| Compound | Symmetry | System | Functional | Remark | E − E(P-31m order, 67% unlike pairs) [meV/atom] |
|---|---|---|---|---|---|
| BiCd2AsS6 | P-31m, No. 162 | P-31m atomic arrangement with 33% mixed pairs | DFT (LDA) | doubtful: it includes the strain energy of another functional's geometry | 21.21 |